A Cl dopant on an O site (Cl_O) in β-Ga2O3 (+1 charged defects at 1 × 10²⁶ m⁻³, on the 3-coordinated O site linking two Ga-centered octahedra, ignoring scattering by free electrons and holes) was studied in PBEsol (partly with r²SCAN force constants) + T-matrix and Boltzmann transport (remark: the same calculation in r2SCAN missed its lab check on dopants that give free carriers), where its mean phonon-defect scattering rate from the mass change alone (1.5 THz) equals 0.035 ns⁻¹, its mean phonon-defect scattering rate from the mass change alone (2 THz) equals 0.14 ns⁻¹, its mean phonon-defect scattering rate from the mass change alone (3 THz) equals 0.58 ns⁻¹, its mean phonon-defect scattering rate from the mass change alone (4 THz) equals 6.8 ns⁻¹ and its mean phonon-defect scattering rate from the mass change alone (6 THz) equals 17 ns⁻¹.

Within rev-vdW-DF2, the reaction CH2CHCHC* → CHCHCHC* + H* on Si-terminated C49-TiSi2(021) (axes a < c < b) (remark: not checked against measurements) is found to have a reaction energy (each species adsorbed separately) of 0.06 eV.

Within r²SCAN-D4//ωB97X-D3(BJ), dissociative ionization of gas-phase CoH(CO) by electron impact to give Co(CO)⁺ + H + 2e⁻ (remark: not checked against measurements) is found to have a thermochemical threshold energy at 0 K of 10.24 eV.

An O atom (bonded to 1 In, 1 Ga and 1 Zn; 1.87 Å from the defect) at an O vacancy holding two H (charge +2; as one H on metal and a hydroxyl; the missing O was bonded to 2 Ga and 1 Zn; nearest metals Ga at 1.8 Å, Zn at 1.9 Å, Ga at 2.0 Å, Ga at 3.2 Å and Ga at 3.4 Å) in amorphous InGaZnO_x (In/Ga/Zn molar ratio 1/1/4) was studied in DFT (r2SCAN) (remark: such values missed their lab check; a learned potential made the glass), where its quadrupole coupling C_Q of ¹⁷O equals 5.24 MHz and its field-gradient asymmetry η equals 0.08.